First-principles data

1. ruthenium [P6$_{3}$/mmc, no. 194], ordered substitutional alloy with Ir occupying 1/16 of the Ru sites, neutral Ru15Ir cell of symmetry P-6m2, in tension along [0001], other stresses relaxed: r2SCAN distance between the Ru-Ru neighbours that the load stretches most (at 10% tensile strain) 2.893 Å, distance between the Ru-Ru neighbours that the load stretches most (at 11% tensile strain) 2.966 Å, distance between the Ru-Ru neighbours that the load stretches most (at 12.5% tensile strain) 3.063 Å, distance between the Ru-Ru neighbours that the load stretches most (at 15% tensile strain) 3.160 Å